r2SCAN+D3(BJ) run on HfZrPtS₆ (#156), (0001) in-plane biaxial strain of +2.25% (remark: without LO-TO splitting) finished: highest optical phonon frequency at Γ = 343 cm⁻¹
HSE06 run on WAs₂ (tungsten diarsenide) (#194) finished: computed E_gap = 0.00 eV
HSE06+BSE run on CsKWO2F4 (Cm), +3% biaxial strain in the (001) plane, other dimensions held finished: ground-state direct-exciton binding energy = 3.396 eV
HSE06 run on LiAu₂Si (#225) finished: volume = 15.1 Å3/atom
rVV10 run on ordered CdI₀.₅Cl₁.₅ (#8) (remark: without LO-TO splitting) finished: highest optical phonon frequency at Γ = 214 cm⁻¹
r2SCAN run on Pd₆CuAu₂Zn₃ (#65), under 5 GPa pressure finished: D(E) averaged from about 0.4 eV below to about 0.4 eV above E_F = 0.250 states/eV per atom
PBEsol run on Zn₂Cd₂SSe₂Te (#8) finished: aggregate compressional wave velocity V_P = 3.903 km s⁻¹, transverse wave speed c_T in a polycrystalline solid = 1.939 km s⁻¹, Debye temperature from elastic constants = 220.3 K
r2SCAN run on Cs₂TeBr₃Cl₃ (#8) finished: volume = 35.4 Å3/atom